Computed values

Compound  System  Functional  Remark  Result
dangling bond of C3≡Si• type near the SiO₂ interface with both polar faces of 4H-SiC (model 3)  0.6 Å into the 4H-SiC from interface 1, the Si face, (0001), of 4H-SiC against SiO2, total charge 0, reaction: Si-H → bare Si + H on a nearby anion  r²SCAN + harmonic transition-state theory  one path at one site in one model; only H's modes are counted, with one too many at the saddle; no tunnelling; the same calculation in HSE06 missed its lab check  kinetic isotope effect on the forward rate, hydrogen over deuterium (at 125 °C) 1.6; kinetic isotope effect on the forward rate, hydrogen over deuterium (at 400 °C) 1.2
a regular Si-Si bond near the interface of SiO2 on relaxed Si0.5Ge0.5(001)  0.7 Å into the Si0.5Ge0.5 from interface 2, total charge 0, reaction: Si-Si + H2O → Si-OH + H-Si  r²SCAN + harmonic transition-state theory  one path at one site in one model; only H's modes are counted; no tunnelling; not checked against measurements  kinetic isotope effect on the forward rate, hydrogen over deuterium (at 125 °C) 5.7; kinetic isotope effect on the forward rate, hydrogen over deuterium (at 400 °C) 2.9; kinetic isotope effect on the reverse rate, hydrogen over deuterium (at 125 °C) 2.3; kinetic isotope effect on the reverse rate, hydrogen over deuterium (at 400 °C) 1.8